Calculated properties

crystal, space group, theory, result, expt.
Pd11Au2Hg2InSb2, Cmmm, r2SCAN, ρ 12.85 g/cc; energy above the lowest-energy combination of other phases 52 meV atom⁻¹; cohesive energy per atom 3.67 eV atom⁻¹; DOS(EF) 0.27 per eV per atom, -
K4TlVMo2O12, P-1, r2SCAN, ρ 3.73 g/cc; cohesive energy per atom 4.90 eV atom⁻¹, -
strontium ruthenium oxide Sr3Ru3O13, P-1, r2SCAN, ρ 4.49 g/cc; cohesive energy per atom 4.90 eV atom⁻¹, -
cerium platinum zirconium oxide Ce8Pt2ZrO20, Cmmm, r2SCAN, ρ 7.81 g/cc; cohesive energy per atom 6.67 eV atom⁻¹; DOS(EF) 0.353 per eV per atom, -
Co4Ga3Sn, Im-3m, r²SCAN+rVV10, ρ 9.42 g/cc; energy above the lowest-energy combination of other phases 97 meV atom⁻¹; cohesive energy per atom 4.13 eV atom⁻¹; DOS(EF) 0.38 per eV per atom, -
Ti2FeRh intermetallic, Fm-3m, r2SCAN, ρ 7.47 g/cc; energy above the lowest-energy combination of other phases 34 meV atom⁻¹; cohesive energy per atom 5.39 eV atom⁻¹; DOS(EF) 0.59 per eV per atom, -
calcium magnesium hafnium nitride CaMgHf2N4, R-3m, r2SCAN, ρ 8.19 g/cc; energy above the lowest-energy combination of other phases 15 meV atom⁻¹; cohesive energy per atom 6.19 eV atom⁻¹, -
CoPd2 intermetallic, P63/mmc, r2SCAN, ρ 10.84 g/cc; cohesive energy per atom 4.29 eV atom⁻¹; DOS(EF) 0.831 per eV per atom, -
Nb2GaGe2Si, Pmma, r2SCAN, ρ 7.38 g/cc; energy above the lowest-energy combination of other phases 95 meV atom⁻¹; cohesive energy per atom 5.00 eV atom⁻¹; DOS(EF) 0.42 per eV per atom, -
cesium platinum germanide CsPt2Ge2, I4/mmm, r2SCAN, ρ 8.79 g/cc; energy above the lowest-energy combination of other phases 15 meV atom⁻¹; cohesive energy per atom 4.46 eV atom⁻¹; DOS(EF) 0.51 per eV per atom, -
rock-salt thorium mononitride, Fm-3m, r2SCAN, ρ 11.83 g/cc; energy above the lowest-energy combination of other phases -94 meV atom⁻¹; cohesive energy per atom 7.09 eV atom⁻¹; DOS(EF) 0.51 per eV per atom, "density = 11.9 g/cm³, cohesive energy = 1426 kJ/mol, or 7.39 eV per atom (heats of formation)"
MgCu intermetallic, Pm-3m, r2SCAN, ρ 4.81 g/cc; cohesive energy per atom 2.86 eV atom⁻¹; DOS(EF) 0.28 per eV per atom, -
HfMo intermetallic, Pm-3m, r2SCAN, ρ 12.56 g/cc; energy above the lowest-energy combination of other phases 187 meV atom⁻¹; cohesive energy per atom 5.93 eV atom⁻¹; DOS(EF) 1.83 per eV per atom, -
GaGeH3CO3, R-3, r²SCAN+D4, ρ 3.21 g/cc; energy above the lowest-energy combination of other phases 39 meV atom⁻¹, -
spinel zinc cobaltite, -, r²SCAN+U, ρ 6.25 g/cc; energy above the lowest-energy combination of other phases -47 meV atom⁻¹, -
kesterite Ag2ZnGeS4, -, r2SCAN, ρ 4.66 g/cc; energy above the lowest-energy combination of other phases -14 meV atom⁻¹; cohesive energy per atom 3.35 eV atom⁻¹, Ag2ZnGeS4 (tetragonal): density = 4.6799 g/cm³ (calculated from X-ray cell)
Sr2LaN2Cl, P-3m1, r2SCAN, ρ 4.89 g/cc; energy above the lowest-energy combination of other phases 10 meV atom⁻¹; cohesive energy per atom 4.69 eV atom⁻¹, -
GdHf7HO15, P1, r2SCAN, ρ 9.60 g/cc; energy above the lowest-energy combination of other phases 37 meV atom⁻¹; cohesive energy per atom 7.49 eV atom⁻¹, -
indium antimonate (InSbO4), I41md, r2SCAN, ρ 6.78 g/cc; energy above the lowest-energy combination of other phases 39 meV atom⁻¹; cohesive energy per atom 4.40 eV atom⁻¹, "InSbO4 (tetragonal, P42/mnm): density = 6.89 g/cm³ (calculated from lattice parameters)"
barium calcium phosphide BaCa2P2, P-3m1, LAK, ρ 2.97 g/cc; energy above the lowest-energy combination of other phases -52 meV atom⁻¹, -
Ca5Si2N6, C2/m, r2SCAN, ρ 3.06 g/cc; energy above the lowest-energy combination of other phases 18 meV atom⁻¹; cohesive energy per atom 5.06 eV atom⁻¹, -
HfTiFe2 intermetallic, P4/mmm, r2SCAN, ρ 10.02 g/cc; energy above the lowest-energy combination of other phases 79 meV atom⁻¹; cohesive energy per atom 5.23 eV atom⁻¹; DOS(EF) 0.18 per eV per atom, -
Ca2Ag3AuZr2O8, P2, r2SCAN, ρ 6.11 g/cc; cohesive energy per atom 5.44 eV atom⁻¹, -
Hf4In2C3, P-3m1, r²SCAN+rVV10, ρ 11.30 g/cc; energy above the lowest-energy combination of other phases 43 meV atom⁻¹; cohesive energy per atom 6.98 eV atom⁻¹; DOS(EF) 0.34 per eV per atom, -